Calculated properties

- tetragonal ordered In0.5Al0.5P (space group P-4m2), Cr-for-In substitution (Cr_In): r²SCAN with HSE06 band edges (remark: this method missed its lab check on levels) zero-phonon line (ZPL) for hole capture at q = -1 1.26 eV, reorganisation energy λ for hole capture by a centre of charge -1 0.15 eV, average phonon energy ⟨ħω⟩ for hole trapping at a defect of charge -1 37 meV, lower-bound estimate of the Huang–Rhys parameter S for hole trapping in charge state -1 4.0, classical hole capture barrier (q = -1) 2.14 eV, PL FWHM (300 K, hole capture, initial charge -1) 0.22 eV
- orthorhombic CN4Si2 (space group Aea2), Ag-for-Si substitution (Ag_Si): HSE06 hybrid DFT zero-phonon line (ZPL) for hole capture at q = -3 3.59 eV, reorganisation energy λ for hole capture by a centre of charge -3 0.68 eV, average phonon energy ⟨ħω⟩ for hole trapping at a defect of charge -3 93 meV, classical hole capture barrier (q = -3) 3.14 eV, peak emission energy Eem for hole capture at charge -3 (if radiative) 2.91 eV, PL FWHM (300 K, hole capture, initial charge -3) 0.61 eV
- greenockite (CdS), Bi-for-S substitution (Bi_S): DD-RSH-CAM (remark: this method missed its lab check on levels) zero-phonon line (ZPL) for hole capture at q = -1 1.83 eV, reorganisation energy λ for hole capture by a centre of charge -1 0.41 eV, average phonon energy ⟨ħω⟩ for hole trapping at a defect of charge -1 22 meV, lower-bound estimate of the Huang–Rhys parameter S for hole trapping in charge state -1 18.8, classical hole capture barrier (q = -1) 1.22 eV, peak emission energy Eem for hole capture at charge -1 (if radiative) 1.41 eV
- cubic ordered Mg0.75Cd0.25Te (space group P-43m), Bi-for-Te substitution (Bi_Te), chemically ordered alloy: DD-RSH-CAM (remark: this method missed its lab check on levels) zero-phonon line for electron capture in charge state 0 1.93 eV, Franck-Condon shift dFC for capture of an electron by a center of charge 0 0.48 eV, average phonon energy for electron capture in charge state 0 25 meV, lower limit of the Huang-Rhys parameter for electron capture at q = 0 19.3, classical barrier for electron capture by multiphonon emission at a center of charge 0 1.08 eV, PL band maximum ħω_max for radiative capture of a CBM electron in charge state 0 1.44 eV
- monoclinic O2Zr (space group P2_1/c), F-for-O substitution (F_O), at the 4e position, surrounded by 3 zirconium and 1 oxygen atoms averaging 2.21 Å away: HSE06 hybrid DFT (remark: this method missed its lab check on levels) zero-phonon line (ZPL) for hole capture at q = 0 5.13 eV, reorganisation energy λ for hole capture by a centre of charge 0 0.84 eV, average phonon energy ⟨ħω⟩ for hole trapping at a defect of charge 0 69 meV, lower-bound estimate of the Huang–Rhys parameter S for hole trapping in charge state 0 12.2, classical hole capture barrier (q = 0) 5.49 eV, peak emission energy Eem for hole capture at charge 0 (if radiative) 4.29 eV
- In3AlAs4 (space group P-43m), Pd on In's site, an ordered alloy: HSE06 hybrid DFT zero-phonon line for electron capture in charge state 0 0.52 eV, Franck-Condon shift dFC for capture of an electron by a center of charge 0 0.16 eV, average phonon energy for electron capture in charge state 0 24 meV, lower limit of the Huang-Rhys parameter for electron capture at q = 0 6.7, classical barrier for electron capture by multiphonon emission at a center of charge 0 0.20 eV, PL band maximum ħω_max for radiative capture of a CBM electron in charge state 0 0.36 eV
- Al2SbAs (space group P-4m2), Pb on Al's site, an ordered alloy: DD-RSH-CAM (remark: this method missed its lab check on levels) zero-phonon line (ZPL) for hole capture at q = 0 1.11 eV, reorganisation energy λ for hole capture by a centre of charge 0 0.24 eV, average phonon energy ⟨ħω⟩ for hole trapping at a defect of charge 0 23 meV, lower-bound estimate of the Huang–Rhys parameter S for hole trapping in charge state 0 10.4, classical hole capture barrier (q = 0) 0.79 eV, peak emission energy Eem for hole capture at charge 0 (if radiative) 0.87 eV
- zinc-blende SZn (space group F-43m), W interstitial (W_i): DD-RSH-CAM (remark: a lower state may be missing; this method missed its lab check on levels) zero-phonon line (ZPL) for hole capture at q = +1 2.38 eV, reorganisation energy λ for hole capture by a centre of charge +1 0.34 eV, average phonon energy ⟨ħω⟩ for hole trapping at a defect of charge +1 31 meV, lower-bound estimate of the Huang–Rhys parameter S for hole trapping in charge state +1 10.9, classical hole capture barrier (q = +1) 3.08 eV, peak emission energy Eem for hole capture at charge +1 (if radiative) 2.04 eV
- α-Al2O3 (space group R-3c), B on O's site: DD-RSH-CAM zero-phonon line (ZPL) for hole capture at q = +2 5.36 eV, reorganisation energy λ for hole capture by a centre of charge +2 2.18 eV, peak emission energy Eem for hole capture at charge +2 (if radiative) 3.18 eV, PL FWHM (300 K, hole capture, initial charge +2) 1.14 eV
- cubic ordered AlSb0.75As0.25 (space group P-43m), B interstitial (B_i), chemically ordered alloy: HSE06 hybrid DFT (remark: a lower state may be missing; a charge may not be stable; this method missed its lab check on levels) zero-phonon line (ZPL) for hole capture at q = 0 1.00 eV, reorganisation energy λ for hole capture by a centre of charge 0 0.47 eV, average phonon energy ⟨ħω⟩ for hole trapping at a defect of charge 0 20 meV, lower-bound estimate of the Huang–Rhys parameter S for hole trapping in charge state 0 23.7, classical hole capture barrier (q = 0) 0.15 eV, peak emission energy Eem for hole capture at charge 0 (if radiative) 0.53 eV
- monoclinic ordered Sc0.125Al0.875N (space group Cm), Ir-for-Sc substitution (Ir_Sc), chemically ordered alloy: HSE06 hybrid DFT zero-phonon line for electron capture in charge state +1 2.74 eV, Franck-Condon shift dFC for capture of an electron by a center of charge +1 0.75 eV, average phonon energy for electron capture in charge state +1 91 meV, lower limit of the Huang-Rhys parameter for electron capture at q = +1 8.2, classical barrier for electron capture by multiphonon emission at a center of charge +1 1.33 eV, PL band maximum ħω_max for radiative capture of a CBM electron in charge state +1 1.99 eV
- MgZn3Se4 (space group P-43m), Ta on Mg's site, an ordered alloy: r²SCAN with HSE06 band edges zero-phonon line for electron capture in charge state +2 1.54 eV, Franck-Condon shift dFC for capture of an electron by a center of charge +2 0.29 eV, average phonon energy for electron capture in charge state +2 23 meV, lower limit of the Huang-Rhys parameter for electron capture at q = +2 12.3, classical barrier for electron capture by multiphonon emission at a center of charge +2 1.39 eV, FWHM at 300 K of the luminescence from electron capture by a centre of charge +2 0.30 eV